Formula	Symmetry	Method	Minimum first-shell coordination distance d_min of Mo [Å]	Longest Mo–X distance (X = first-shell neighbor) [Å]
W2MoReS8	Cm	PBE+D3(BJ)	2.401	2.407
monoclinic Mo2ReS6	Cm	PBE+D3(BJ)	2.393	2.428
WMoS3Se	Cm	r²SCAN+D3(BJ)	2.402	2.528
NbW2Mo3	C2/m	DFT (LDA)	2.681	2.732